First-principles data

With r2SCAN+rVV10, we obtain for the reaction Si-O + H2 → Si-H + H-O of one molecule with one Si-O bond in amorphous SiOCN network in which 11% of the atoms are hydrogen (simulation cell Si40O40N18C10H14) (in the reaction product, for a 1.62 Å bond chosen as representative, where the Si under attack was bound to 3 O and 1 N and the departing O to 2 Si at 120° to the bond) (remark: the glass is a bond-switching model; the attacked bond doesn't fully break) a Bader charge of the attacked Si of 3.13 e, a Bader charge of the leaving O of -1.52 e, a Bader charge of the molecule's attacking H of -0.69 e and a Bader charge of the transferred H of 0.67 e.

Calculations on the reaction Si-O + HCl → Si-Cl + H-O of one molecule with one Si-O bond in phosphorus-doped oxide (PSG) with 1 P per 8 Si (Si32P4O74 cell) (transition state for one 1.63 Å Si–O bond chosen for a low TS energy, attacked Si bonded to 4 O, leaving O bonded to 2 Si with a bond angle of 137°) with r2SCAN+rVV10 (remark: the glass is a bond-switching model; the highest of 2 saddles) yield a Bader charge of the attacked Si of 3.17 e, a Bader charge of the leaving O of -1.46 e, a Bader charge of the molecule's Cl of -0.74 e and a Bader charge of the transferred H of 0.66 e.